{"compound": "Ge(111), with one H on each top Ge atom", "system": "etch step (*Ge)GeH(OH)2 + HF(g) → *GeH + GeHF(OH)2(g) (HF breaking the last Ge-Ge back bond), 1.25 nm² cell", "method": "HSE06-D3(BJ)//r2SCAN+rVV10", "remark": "its k-points omit Γ, so the gap may be too wide", "theoretical band gap of the thin slab before the reaction step, including surface states [eV]": 1.82, "HOMO level of the slab before the etch step (E_vac = 0) [eV]": -4.92, "slab conduction band minimum (CBM) including surface states, relative to vacuum, before reaction [eV]": -3.10, "theoretical band gap of the thin slab at the transition state, including surface states [eV]": 1.83, "theoretical electronic gap of the thin product slab (surface states included, no gas-phase products present) [eV]": 1.82, "highest occupied energy level of the slab relative to vacuum after the reaction step and removal of any gaseous product [eV]": -4.87}